DFT results

Crystal & Space group & Method & Result \\
\hline
monoclinic Ge$_2$NSSr$_6$ & P2$_1$/c & r2SCAN+rVV10 & S 3p electron count per atom (filled states) 5.4; mean energy of the filled sulfur 3p states measured from the Fermi level -3.22 eV \\
hexagonal Au$_7$Ga$_3$ & P6$_3$mc & r2SCAN & Au 5d electron count per atom (filled states) 9.7; mean energy of the filled gold 5d states measured from the Fermi level -4.75 eV; Ga 4s electron count per atom (filled states) 1.4; mean energy of the filled gallium 4s states measured from the Fermi level -6.89 eV; Ga 4p electron count per atom (filled states) 2.4; mean energy of the filled gallium 4p states measured from the Fermi level -4.27 eV \\